LuPt$_2$Si$_2$ (I4/mmm, no. 139) (r2SCAN lattice parameters and atomic positions) was studied in r²SCAN, where its mean Fermi velocity equals 6.17 ×10⁵ m/s.

Within binary-encounter-Bethe (BEB) theory on Hartree-Fock orbitals with an ωB97M-V threshold, gaseous TiF(NH3) (name: amminefluorotitanium) (remark: not checked against measurements; Hartree-Fock's electronic state may differ from DFT's; a ground state's spin is unsure) is found to have a total electron-impact ionization cross section at 8 eV of 0.858 Å², a total electron-impact ionization cross section at 10 eV of 1.51 Å², a total electron-impact ionization cross section at 12 eV of 2.10 Å², a total electron-impact ionization cross section at 15 eV of 2.82 Å², a total electron-impact ionization cross section at 20 eV of 4.15 Å² and a total electron-impact ionization cross section at 30 eV of 6.13 Å².

Within PBEsol, a Ru vacancy in a stack of amorphous SiO2 between Ru(0001) electrodes with 1.1 more O per nm² (in the electrode's outer plane at interface 1, at a site bonded to 1 O + 9 Ru, 10.5×10¹³ per cm²) (remark: one site in one model; only its sign was checked against measurements) is found to have a shift of the electron barrier (positive if the effective work function rises) of -0.03 eV.

Within LAK on r2SCAN geometries, Si (Fd-3m) with Sn on 0.781% of the Si sites (3.9×10²⁰ cm⁻³) (periodic array of neutral dopants, at the undoped r2SCAN lattice, no spin-orbit coupling) (remark: not checked against measurements) is found to have a shift of the valence band edge on doping (aligned at the host's cores) of 0.025 eV, a spectral weight kept by the valence band edge of 98 %, a share of the valence band edge on Sn of 3.0 %, a shift of the conduction band edge on doping (aligned at the host's cores) of 0.000 eV, a spectral weight kept by the conduction band edge of 99 % and a share of the conduction band edge on Sn of 1.1 %.

ZrRe$_2$ (P6$_3$/mmc, no. 194) (r2SCAN lattice parameters and atomic positions) was studied in r2SCAN + Boltzmann transport with a constant relaxation time (remark: this method missed its lab check on Hall coefficients for a constant mean free path), where its ordinary weak-field Hall coefficient at 295 K (negative if electron-like) (field along a) equals -1.16 ×10⁻¹⁰ m³/C, its ordinary weak-field Hall coefficient at 295 K (negative if electron-like) (field along c) equals 3.93 ×10⁻¹⁰ m³/C and its ordinary weak-field Hall coefficient at 295 K (negative if electron-like) (averaged over directions) equals 0.538 ×10⁻¹⁰ m³/C.

MgCp2 adsorbed on bare amorphous InGaZnO4 (associative (non-dissociative) adsorption at 0.86 nm⁻²) was studied in RPBE-D3//r2SCAN+rVV10 (remark: not checked against measurements; partly dissociated, with a bond stretched by over 18%; one small patch, and a learned potential made the glass; at best metastable, as a reacted form is lower in r2SCAN+rVV10), where its adsorption energy (negative if bound) equals -2.43 eV.

the electron-induced loss of a singly charged chlorine cation from gas-phase ZrCl$_2$I leaving neutral ZrClI and 2 free electrons was studied in r2SCAN-D4//ωB97X-D3(BJ) (remark: not checked against measurements), where its thermochemical threshold energy at 0 K equals 18.29 eV.

an interstitial Ga in p-OSG (SiCOH), CH3/Si = 2/3 (q = +2, E$_F$ = E$_g$/2 above the VBM, average of the lowest-energy sites of all cells) was studied in r²SCAN (remark: not checked against measurements; the glass is a bond-switching model), where its solution energy (against bulk Ga) equals 5.14 eV and its solution energy (against a free Ga atom) equals 2.31 eV.

Within r2SCAN-D4//ωB97X-D3(BJ), the electron-induced loss of a singly charged bromine cation from gas-phase GeBrI$_3$ leaving neutral GeI$_3$ and 2 free electrons (remark: not checked against measurements) is found to have a thermochemical threshold energy at 0 K of 14.65 eV.

Within optB88-vdW//rev-vdW-DF2, CH4 adsorbed on Co/Si-terminated CoSi(100) (remark: the same calculation in rev-vdW-DF2 missed its lab check on binding energies) is found to have a harmonic free energy of adsorption at 10 Pa (200 °C) of 0.66 eV, a harmonic free energy of adsorption at 10 Pa (300 °C) of 0.84 eV and a harmonic free energy of adsorption at 10 Pa (400 °C) of 1.01 eV.

A Ga atom (bonded to 4 O; 2.55 Å from the defect) at interstitial H (charge +1; as a hydroxyl; nearest metals Ga at 2.4 Å, Ga at 2.5 Å, In at 2.7 Å, Ga at 2.8 Å and Ga at 3.0 Å) in non-crystalline In-Ga oxide of metal composition In:Ga = 1:5 was studied in r²SCAN (remark: not checked against measurements; a learned potential made the glass; without the cell's charged background, about 0.2 eV higher per unit of positive charge; with the core hole its sign may differ), where its initial-state Ga 1s binding-energy shift (relative to its element's mean in the defect-free film) equals -0.05 eV and its initial-state Ga 1s binding-energy shift (relative to the same atom without the defect) equals 0.14 eV.

gaseous TiMeCl3⁻ (doublet, anion of: trichloro(methyl)titanium) was studied in ωB97X-D3(BJ), where its Ti-C distance equals 2.102 Å, its Ti-Cl distance (center to ligand) equals 2.309 Å, its smallest C-Ti-Cl angle equals 102 degrees, its largest C-Ti-Cl angle equals 109 degrees, its smallest Cl-Ti-Cl angle equals 108 degrees and its largest Cl-Ti-Cl angle equals 115 degrees.

the dissociation of adsorbed W(CH$_2$) into adsorbed W and adsorbed CH$_2$ on the Si-terminated (112) surface of tetragonal WSi$_2$ was studied in RPBE//rev-vdW-DF2, where its activation barrier from the adsorbed reactant equals 1.42 eV.

Within r2SCAN+rVV10//rev-vdW-DF2, SiF$_3$I* → SiF$_2$I* + F* on the Si-terminated tetragonal MoSi$_2$(112) surface (remark: the same calculation in rev-vdW-DF2 missed its lab check; only an estimate, as no saddle converged) is found to have an activation barrier from the adsorbed reactant of 0.73 eV and an energy of the transition state relative to the gas-phase reactant of 0.33 eV.

Within PBEsol on r2SCAN+rVV10 geometries, a substrate-free film of 8 cation planes cut parallel to (100) from a halite-type MgO crystal (Fm-3m) ((2×2) cell, 1 H$_2$O(ads)/35 Å² on each side) (remark: the same calculation in r2SCAN+rVV10 missed its lab check) is found to have a surface energy (mean of both faces, relative to the crystal and free H2O at 0 K) of 0.73 J/m² and an energy change from the bare film (per H2O taken up, negative if favorable) of -0.587 eV.

the reaction Si(CH3)3(N(C(CH3)(NCH(CH3)2))(CH(CH3)2))* → iPr-amd* + Si(CH3)3* on Cu(111) (iPr-amd: N,N'-diisopropylacetamidinate) was studied in rev-vdW-DF2 (remark: this method missed its lab check; the surface itself rearranges), where its activation barrier from the adsorbed reactant equals 1.57 eV and its energy of the transition state relative to the gas-phase reactant equals 0.72 eV.